DFT results

HSE predicts that interstitial carbon near the interfaces of SiO2 with the two polar faces of 4H-SiC (model 3) (5.0 Å into amorphous SiO2 from interface 2 (C face, (000-1), of 4H-SiC), bonded to 1 O + 1 Si at charge +2 and to 1 O + 2 Si at charge -2) (remark: one site in one model; shallow levels aren't counted; includes a wider rearrangement of the stack) has a stable charge with the Fermi level at the VBM of 4H-SiC of 2 e and a stable charge with the Fermi level at the CBM of 4H-SiC of 0.00 e. HSE predicts that interstitial H near the interface of Al2O3 on 4H-SiC(0001) (0.4 Å into the amorphous Al2O3 from interface 2, the C face, (000-1), of 4H-SiC against Al2O3, bonded to 1 C at charge +1, bonded to 1 C at charge -1) (remark: one site in one model; shallow levels aren't counted; includes a wider rearrangement of the stack) has a stable charge with the Fermi level at the VBM of 4H-SiC of 1 e and a stable charge with the Fermi level at the CBM of 4H-SiC of -1 e.